Q: What does DFT (r2SCAN) give for C6H12N2O7P2 [P-1, no. 2]?
A: The r2SCAN gap without the coupling is 4.76 eV.

Task: estimate the DFT (r2SCAN) result for Tl2Ca2US6 [C2/m, no. 12].
Answer: r2SCAN gap without the coupling 1.16 eV